Calculated properties

SrLaRu2Ge2 in P4mm
functional: DFT-r2SCAN
remark: metallic, and in good metals electrons carry most of the heat
electronic thermal conductivity by Wiedemann Franz at 300 K: 9.4 W/(m K)
bulk over shear modulus: 1.54
longitudinal sound speed: 3.84 km/s
transverse sound speed: 2.26 km/s
mean sound speed: 2.51 km/s
Debye temperature: 263 K
minimum lattice thermal conductivity: 0.58 W/(m K)